Computed values

r2SCAN+SOC gives hexagonal Zr8Sc [P6/mmm] (remark: doubtful: it includes the strain energy of another functional's geometry) a ΔEf of -0.04 eV per atom.

HSE12 predicts that a (11-20)-oriented surface of rhombohedral Al3PtRu4Ti2 [R3m] (slab thickness = 4.3 Å) has a workfunction of 4.61 eV.

r²SCAN gives C_N in monoclinic La3NTe3 [C2/m] (sublattice concentration 1/4) a lattice constant a of 8.816 Å, a cell length b of 13.14 Å, a c-axis lattice parameter of 7.958 Å, an average bond length at the dopant site (4 nearest neighbors) of 2.383 Å and a ΔV_atom/V_atom of 0.285 %.

GGA-PBEsol predicts that Ni substituting for Pt in Rh7Pt [Fm-3m] (1 in 4) has a density of electronic states g(E) within roughly 0.4 eV on either side of the Fermi level of 1.411 states/eV per atom.